[WC] strontium tin oxide (SrSnO3) [Imma, no. 74], (100)-plane biaxial strain: +2%: electron effective mass m* = 0.33 mₑ
[GLLB-SC] magnesium cadmium iodide Mg2CdI6 [C2/m, no. 12], at 8 gigapascals: electron effective mass m* = 0.52 mₑ